Computed values

crystal & method & remark & result \\
\hline
Ir(001) on LaAlO3(10−14) (rhombohedral perovskite structure) & r2SCAN+rVV10 & this method failed a lab check: a work of adhesion's change between two substrates & W$_{sep}$ 1.60 J/m^2; work of adhesion (lesser of the work of separation and twice the metal surface energy) 1.60 J/m^2; equilibrium contact angle 123 ° \\
film of HgIn (01-12) on MgB$_{7}$ (001) & r2SCAN+rVV10 & this method failed a lab check: work of separation & W$_{sep}$ 1.77 J/m^2 \\
film of CuAlSe$_{2}$ (101) on TiS$_{3}$ (001) & r2SCAN+rVV10 & - & W$_{sep}$ 0.27 J/m^2; closest atomic contact across the interface 2.23 Å; interface dipole barrier 0.11 eV \\
film of Ba$_{2}$ZnAs$_{2}$ (110) on YOF (0001) & r2SCAN+rVV10 & - & W$_{sep}$ 0.29 J/m^2; closest atomic contact across the interface 2.76 Å; interface dipole barrier -0.25 eV \\
film of Ta (110) on Te (10-10) & r2SCAN+rVV10 & this method failed a lab check: work of separation & W$_{sep}$ 3.10 J/m^2 \\
TiAl (101)/AlF$_{3}$ (11−20) interface & r2SCAN+rVV10 & this method failed a lab check: a work of adhesion's change between two substrates & W$_{sep}$ 0.80 J/m^2; work of adhesion (lesser of the work of separation and twice the metal surface energy) 0.80 J/m^2; equilibrium contact angle 127 ° \\
film of ZrN (100) on ZnO (10-10) & r2SCAN+rVV10 & this method failed a lab check: work of separation & W$_{sep}$ 1.91 J/m^2 \\
film of Ta (100) on Po (100) & r2SCAN+rVV10 & - & W$_{sep}$ 3.38 J/m^2; closest atomic contact across the interface 2.94 Å; ΔΦ (film relative to the substrate) -0.55 eV \\